Calculated properties

## GaN, layered hexagonal, buckling suppressed by constraint, cation-site dopants Mg (16.7%) and Zr (16.7%), film constrained in plane to the (0001) net of the wurtzite phase, equibiaxial strain -2%, alloy modeled by one Ga32Mg8Zr8N48 SQS
r2SCAN+rVV10 results
remark: not checked against measurements
lattice constant a: 3.221 Å
lattice constant c: 5.110 Å

## Sn-doped zinc-blende Zn0.67Mg0.33O (4.17% of cation sites) with 4.17% compensating cation vacancies, zero external stress, random alloy modelled by one Zn28Mg16Sn2O48 SQS
r2SCAN+rVV10 results
remark: not checked against measurements
lattice constant a: 4.568 Å

## B3-type GaN with cation-site occupancies of 4.17% Li and 8.33% Si, zero external stress, random alloy modelled by one Ga42Si4Li2N48 SQS
DFT (PBEsol) results
remark: not checked against measurements
lattice constant a: 4.472 Å

## rock-salt ZnO with 2.08% Sn substitution and 2.08% compensating cation vacancies (both per cation site), zero external stress, random alloy modelled by one Zn46SnO48 SQS
DFT (LDA) results
remark: not checked against measurements
lattice constant a: 4.220 Å

## SrTiO3-based perovskite alloy with 1 Na on the Sr sublattice and 1 Nb on the Ti sublattice per 8 formula units, one quasirandom supercell, relaxed to zero stress, Cm, pseudocubic axes chosen so that a ≤ b ≤ c
r2SCAN+rVV10 results
remark: not checked against measurements
lattice constant a: 3.900 Å
lattice constant b: 3.906 Å
lattice constant c: 3.906 Å
volume per formula unit: 59.50 Å³
mean bond angle at the anions that join octahedra: 169.9 degrees
largest deviation of a cell angle from 90°: 0.1 degrees

## SrTiO3-based perovskite alloy with 4 Ba on the Sr sublattice and 4 Hf on the Ti sublattice per 8 formula units, unstressed Cc phase, one quasi-random configuration, a ≤ b ≤ c in the pseudocubic frame
DFT (PBEsol) results
remark: not checked against measurements
lattice constant a: 4.025 Å
lattice constant b: 4.043 Å
lattice constant c: 4.043 Å
volume per formula unit: 65.81 Å³
mean bond angle at the anions that join octahedra: 168.6 degrees
largest deviation of a cell angle from 90°: 0.1 degrees

## Hf0.5Zr0.5O2 in the polar orthorhombic Pca2_1 structure with Sr replacing 3.12% of the cations and O vacancies on 1.56% (compensating) and 3.12% (uncompensated) of the O sites, zero external stress, random alloy modelled by one Zr16Hf15SrO61 SQS
hybrid DFT (HSE06) results
remark: not checked against measurements
lattice constant a: 5.245 Å
lattice constant b: 5.056 Å
lattice constant c: 5.093 Å

## polar o-Hf0.5Zr0.5O2 co-doped on the cation sublattice with Sc (12.5%) and Mo (6.25%), zero external stress, random alloy modelled by one Hf13Zr13Sc4Mo2O64 SQS
r2SCAN+rVV10 results
remark: not checked against measurements
lattice constant a: 5.254 Å
lattice constant b: 5.024 Å
lattice constant c: 5.053 Å

## zinc blende BeO with Zn on 16.7% of the cation sites, stress-free, one quasi-random Be40Zn8O48 cell
r2SCAN+rVV10 results
remark: not checked against measurements
lattice constant a: 3.919 Å

## Ga/Y co-doped rocksalt AlN with 8.33% Ga and 8.33% Y on the cation sites, zero external stress, random alloy modelled by one Al40Ga4Y4N48 SQS
r2SCAN+rVV10 results
remark: not checked against measurements
lattice constant a: 4.147 Å

## Ge-doped zinc-blende ZnO (4.17% of cation sites) with 4.17% compensating cation vacancies, zero external stress, random alloy modelled by one Zn44Ge2O48 SQS
r2SCAN+rVV10 results
remark: not checked against measurements
lattice constant a: 4.536 Å

## Li/V co-doped rocksalt AlN with 8.33% Li and 8.33% V on the cation sites, zero external stress, random alloy modelled by one Al40Li4V4N48 SQS
DFT (r2SCAN) results
remark: not checked against measurements
lattice constant a: 4.057 Å

## Pb-doped CaTiO3 perovskite (1 Pb replacing Ca per 8 f.u.), stress-free cell, Pm, pseudocubic setting with a ≤ b ≤ c
DFT (PBEsol) results
remark: not checked against measurements
lattice constant a: 3.812 Å
lattice constant b: 3.825 Å
lattice constant c: 3.832 Å
volume per formula unit: 55.88 Å³

## wurtzite GaN co-doped with Zn (25% of cation sites) and Sn (25% of cation sites), zero external stress, random alloy modelled by one Ga24Zn12Sn12N48 SQS
hybrid DFT (HSE06) results
remark: not checked against measurements
lattice constant a: 3.285 Å
lattice constant c: 5.320 Å

## In/W co-substituted anatase TiO2 with 2 In and 1 W on the Ti sublattice per 16 f.u., lowest-energy configuration found, zero stress, space group C2, axes of the ideal anatase cell with a ≤ b
r2SCAN+rVV10 results
remark: not checked against measurements
lattice constant a: 3.808 Å
lattice constant b: 3.808 Å
lattice constant c: 9.765 Å
volume per formula unit: 35.40 Å³
largest deviation of a cell angle from 90°: 0.1 degrees

## layered hexagonal (held flat) ZnO with Cd on 8.33% of the cation sites, clamped to the wurtzite phase's (0001) plane at -3% biaxial strain, one quasi-random Zn44Cd4O48 cell
DFT (PBEsol) results
remark: not checked against measurements
lattice constant a: 3.162 Å
lattice constant c: 5.731 Å